First-principles data

Q: What does HSE06+D3 give for orthorhombic Cu2GeTeSe2 [Cmc2_1]?
A: The theoretical band gap is 0.89 eV.